Calculated properties

r2SCAN meta-GGA gives ordered NbMo0.75W0.25B [Cm, No. 8] an average distance from Mo to its 9 nearest neighbors of 2.747 Å and an average distance from W to its 9 nearest neighbors of 2.748 Å.